First-principles data

CoV₁₁ (Immm), uniaxial strain ε = +2.4% along [001] | HISS | calculated band gap: 0.00 eV
C₁₀H₈Br₂Cl₂As₂Pt (P1̄) | HSE06+D3(BJ) | calculated band gap: 2.15 eV
Cd₂Co₂AuRhTa₂ (P4̄m2), +2% (110) biaxial strain | DFT-PBEsol | calculated band gap: 0.00 eV
NbNa₂CsSe₄ (I4̄2m) | DFT-HSE06 | calculated band gap: 2.60 eV